Computed values

- interstitial O in amorphous InGaZnO4 (cooled at 3 K/ps), at a site where it rests at charge 0 as a peroxide ion, with O bonded to Zn at 1.97 Å, Ga at 2.11 Å, In at 2.29 Å, and O bonded to Zn at 2.08 Å, Zn at 2.14 Å, Fermi level at the conduction band minimum, against ½O2: HISS (remark: a learned potential made the glass; not checked against measurements, and a related check on crystals missed; one site in one model) energy of formation for charge state -2 -1.89 eV
- amorphous In<sub>2</sub>O<sub>3</sub> (a-In<sub>2</sub>O<sub>3</sub>), In atom (bonded to 5 O; 3.89 Å from the defect) at interstitial H (charge +1; as a hydroxyl; nearest metals In at 2.7 Å, In at 2.7 Å, In at 2.7 Å, In at 2.8 Å and In at 2.9 Å): LAK on r²SCAN geometries (remark: such values missed their lab check, which had only other elements; a learned potential made the glass) ¹¹⁵In quadrupolar coupling constant C_Q 133 MHz
- bond cleavage in adsorbed SiH<sub>2</sub>N(C(CH<sub>3</sub>)(NCH(CH<sub>3</sub>)<sub>2</sub>))(CH(CH<sub>3</sub>)<sub>2</sub>) yielding the adsorbates SiHN(C(CH<sub>3</sub>)(NCH(CH<sub>3</sub>)<sub>2</sub>))(CH(CH<sub>3</sub>)<sub>2</sub>) and H on CoSi(100) with mixed Co/Si termination: harmonic transition-state theory on RPBE//rev-vdW-DF2 log10 of the forward rate constant in s⁻¹ at 200 °C 10.5, log10 of the forward rate constant in s⁻¹ at 300 °C 10.9, log10 of the forward rate constant in s⁻¹ at 400 °C 11.2, base-10 logarithm of the per-site reverse rate constant in s⁻¹ at 300 °C and unit coverages 11.9
- amorphous SiOCN with 11% H (modelled as Si40O40N18C10H14), reaction Si-C + H2 → Si-H + H-C of one molecule with one Si-C bond, mean over 3 typical bonds: r²SCAN+rVV10 (remark: this method missed its lab check on reaction energies; the glass is a bond-switching model) reaction energy ΔE referenced to the isolated molecule and the bare glass, negative if favorable 1.16 eV
- sinoite (disilicon dinitride oxide), V<sub>O</sub>–H<sub>i</sub>, charge -1, C1 symmetry, atom: the defect's H, with 1 Si as neighbours: r2SCAN largest principal self-force constant with all other atoms frozen 12.5 eV/Å², middle eigenvalue of the on-site force-constant matrix with all other atoms held fixed 4.14 eV/Å², lowest eigenvalue of the single-atom Hessian (all other atoms frozen) 3.04 eV/Å², harmonic zero-point energy difference (H minus D) 68 meV
- methylated amorphous SiO2 (a model of SiOCH), with 2.8 Si-CH3 and 1.4 OH per nm², reaction [C2H3O2]* + Ru(dmbd)(CO)3 → [C2H3O2]Ru(dmbd)(CO)2* + CO (Ru(dmbd)(CO)3 = tricarbonyl(2,3-dimethylbutadiene)ruthenium) at a full inhibitor layer of acetic acid (bound by AcOH + OH* → C2H3O2* + H2O; 0.7 per nm²), 1.45 nm² cell: ωB97M-V//r²SCAN+rVV10 (remark: not checked against measurements; one patch of a glass that a learned potential made; the slab may have a lower form) adsorbed-product state energy with respect to the isolated reactants 0.89 eV, E(separated products) − E(separated reactants) 0.75 eV
- gaseous ReS3, name: rhenium trisulfide: ωB97M-V//ωB97X-D3(BJ) rhenium 5d content of the orbital containing the added electron in the relaxed negative ion 76 %, rhenium 6s content of the orbital containing the added electron in the relaxed negative ion 20 %, root-mean-square radius of the excess electron's orbital at the optimized anion geometry 1.4 Å
- cubic cadmium(II) sulfide (space group No. 216), 1/2[1-10](110) slip: r2SCAN (remark: not checked against measurements) unstable stacking energy, atoms relaxed laterally as well as along the fault normal 641 mJ/m², u<sub>max</sub>/u<sub>slip</sub> on the γ-line, relaxed both normal to the plane and sideways 0.5